B1WC predicts that Ba8AgAs5 (I-4) has a calculated widest band gap in the vicinity of the Fermi level of 1.670 eV and a calculated energy of the lowest unoccupied state relative to the highest occupied state of 1.670 eV.
MS-PBEl predicts that a (010) film of TiIr (about 8 Å thick ({110} on the underlying tetragonal axes), with Ni for the outermost Ir) has a WF of 3.96 eV.
PBEsol predicts that orthorhombic Cd4HgSeTe4 (Imm2) (remark: doubtful: the gap is so narrow that the bands may be inverted) has a conduction-band effective mass of 0.03 m₀.
In experiments on undoped Al0.25Ga0.25In0.5P (alloy, F-43m), the band gap is 2.25 eV (disordered alloy, at direct-indirect crossover composition). PBEsol predicts that substitutional zinc on the aluminum site (ZnAl) in tetragonal In2GaAlP4 (I-42m) (1 in 4) has a calculated widest band gap in the vicinity of the Fermi level of 1.254 eV and a calculated energy of the lowest unoccupied state relative to the highest occupied state of 0.000 eV.